First-principles data

DFT-LDA run on Au5Ag (P4/mmm), neutral Au vacancy (site 3 of 3), 24-atom cell, Ag-rich (remark: doubtful: it includes the strain energy of another functional's geometry) finished: E_f = 1.14 eV
DFT-LDA run on cubic Sr₃CaSe₄ (#221) finished: computed maximum bandgap in the neighbourhood of the Fermi energy = 1.921 eV, computed energy separation between the highest filled and lowest empty states = 1.921 eV